compound & system & theory & remark & result \\
\hline
SiH2I2 adsorbed on Si-terminated MnP-type RhSi(011) (axes b < a < c) precovered with 1.9 acac per nm² & 1.58 nm² cell, acac: acetylacetonate & rev-vdW-DF2 & an adsorbed state may be short-lived; it may split as it lands & shortest H–Rh bond length between adsorbate and surface 1.89 Å; max. I-Si bond length (adsorbate) 2.52 Å; max. Si-H bond length (adsorbate) 1.55 Å \\
BMe3 adsorbed on bare Rh(111) & molecularly adsorbed at 1.01 per nm² & rev-vdW-DF2 & - & shortest bond from adsorbate H to surface Rh 1.85 Å \\